First-principles data

Within r2SCAN-D4/SMD//B3LYP-D4, H3O⁺-assisted Si–O bond scission by aqueous HF in the SiF3–OB(OH)2 cluster model of borosilicate glass (3 further explicit waters, etchant at 1 mol/L, its parts already together, associative path) (remark: this method missed its lab check) is found to have an overall free-energy barrier ΔG‡ (25 °C, largest climb from the reactants or any earlier minimum) of 42.2 kJ mol⁻¹ and a log10 of the per-bond transition state theory rate in s⁻¹ at 25 °C with 1 M preformed etchant complex of 5.4. HF-induced Si–Si bond scission in the silicon model cluster Si(SiH3)F2–SiH3 in the aqueous phase (4 further explicit waters, etchant at 1 mol/L, associative path) was studied in r2SCAN-D4/SMD//B3LYP-D4 (remark: this method missed its lab check), where its overall free-energy barrier ΔG‡ (25 °C, largest climb from the reactants or any earlier minimum) equals 60.0 kJ mol⁻¹ and its log10(k_Eyring/s⁻¹) per bond at 25 °C with 1 mol/L etchant equals 2.3. the aqueous cleavage of the Si-N bond of Si(OH)3-N(SiH3)2 (a cluster model of silicon nitride) by NH2OH (by its O) (3 further explicit waters, etchant at 1 mol/L, associative path) was studied in ωB97M-V/SMD//B3LYP-D4 (remark: this method missed its lab check; ωB97M-V's Si-N barriers are far below those from measured etch rates), where its overall free-energy barrier ΔG‡ (25 °C, largest climb from the reactants or any earlier minimum) equals 83.1 kJ mol⁻¹, its log10(k_Eyring/s⁻¹) per bond at 25 °C with 1 mol/L etchant equals -1.8 and its dilute-limit log k at 25 °C (k = second-order Eyring rate constant per bond in M⁻¹ s⁻¹) equals -1.8. Within ωB97M-V/C-PCM//B3LYP-D4, the aqueous cleavage of the Si-H bond of Si(OSiH3)3-H (a cluster model of silicon's native oxide) by water (helped by HF) (3 further explicit waters, etchant at 1 mol/L, associative path) (remark: this method missed its lab check) is found to have an overall free-energy barrier ΔG‡ (25 °C, largest climb from the reactants or any earlier minimum) of 129.9 kJ mol⁻¹ and a log10(k_Eyring/s⁻¹) per bond at 25 °C with 1 mol/L etchant of -10.0. Within PBE0-D3(BJ)/SMD//B3LYP-D4, the aqueous cleavage of the P-O bond of PO(OH)2-OSi(OH)3 (a cluster model of phosphosilicate glass) by H3PO4 (3 further explicit waters, etchant at 1 mol/L, an alternative to the lowest path found, dissociative path) (remark: this method missed its lab check; rough, as a constrained structure stands in for a saddle) is found to have an overall free-energy barrier ΔG‡ (25 °C, largest climb from the reactants or any earlier minimum) of 158.4 kJ mol⁻¹. Within ωB97M-V/C-PCM//B3LYP-D4, the aqueous cleavage of the Si-N bond of Si(OH)3-NHSiH3 (a cluster model of silicon nitride) by F⁻ (no further explicit waters, etchant at 1 mol/L, an alternative to the lowest path found, associative path) (remark: this method missed its lab check; with so few waters the separated reactants lie too high, so the etchant seems too reactive; ωB97M-V's Si-N barriers are far below those from measured etch rates) is found to have an overall free-energy barrier ΔG‡ (25 °C, largest climb from the reactants or any earlier minimum) of 115.4 kJ mol⁻¹. Within r2SCAN-D4/SMD//B3LYP-D4, the aqueous cleavage of the Si-O bond of Si(OH)2F-OSi(OH)3 (a cluster model of SiO2) by OH⁻ (1 further explicit water, etchant at 1 mol/L, associative path) (remark: this method missed its lab check; with so few waters the separated reactants lie too high, so the etchant seems too reactive) is found to have an overall free-energy barrier ΔG‡ (25 °C, largest climb from the reactants or any earlier minimum) of 43.8 kJ mol⁻¹ and a log10(k_Eyring/s⁻¹) per bond at 25 °C with 1 mol/L etchant of 5.1. rupture of the Ga–As bond of Ga(OH)2(H2O)-AsH2 (a molecular model of GaAs) on attack by acetic acid in water (3 further explicit waters, etchant at 1 mol/L, a path on which the metal first binds the new group) was studied in ωB97M-V/SMD//B3LYP-D4 (remark: this method missed its lab check; a lower path may exist; the metal has fewer neighbors than in many solids, so may react far more easily than its film; the metal may hold too few waters; ωB97M-V's barriers on metals are below measured ones), where its overall free-energy barrier ΔG‡ (25 °C, largest climb from the reactants or any earlier minimum) equals 94.4 kJ mol⁻¹ and its log10(k_Eyring/s⁻¹) per bond at 25 °C with 1 mol/L etchant equals -3.7.